DFT results

r²SCAN+rVV10 gives a full inhibitor layer of iodoethane (bound by EtI → C2H5* + I*) on clean Mo(110) surface (A = 1.54 nm², θ = 2.6 molecules nm⁻²) a mean d_C-Mo at the adsorbate-surface interface of 2.45 angstrom, a mean Bader charge of the largest adsorbed fragment of a molecule of -0.55 e and a change in the cell's dipole moment from the uninhibited surface (positive if its positive end points outward) of 1.08 e Å.